DFT results

PdS2Br6 (No. 2) (at 8 gigapascals) was studied in B1WC, where its calculated smallest direct gap equals 1.740 eV. Within WC, Li2PbGeS3Se (Cc) (remark: doubtful: it includes the strain energy of another functional's geometry) is found to have an energy of formation of -0.89 eV/atom. Within r²SCAN, Ta3Ru (P4/mmm) (+0.75% biaxial strain in the (001) plane) is found to have a volume of 17.0 Å³/atom. Within r²SCAN, Fr4CaP2 (R-3m) is found to have an energy of formation of -0.33 eV/atom.